First-principles data

Li3UO4 in I4/mmm, tetragonal | HISS | calculated band-gap energy: 5.14 eV
ZnSe in P3m1 | r2SCANh | calculated band-gap energy: 2.52 eV [measured: ZnSe (cubic, F-43m): band gap = 2.6 eV]
InAl3As4 in P-43m, cubic, +0.8% strain applied along the [001] axis | MGGAC | calculated band-gap energy: 2.30 eV
Sc2AlIn in Fm-3m, cubic | MS2 | calculated band-gap energy: 0.00 eV
MnSn4 in Fmmm, orthorhombic | HSE12s | calculated band-gap energy: 0.00 eV
sodium yttrium oxide in P63/mmc, hexagonal, +2% strain applied along the [11-20] axis | DFT-HSE06 | calculated band-gap energy: 5.36 eV
Mg3TaN3 in Cmcm, orthorhombic, (100) biaxial strain, ε∥ = +2%, ε⊥ = 0 | DFT-r2SCAN | calculated band-gap energy: 0.17 eV
Cu2ZrP2 in P-3m1, trigonal | HSE12s+SOC | calculated band-gap energy: 0.00 eV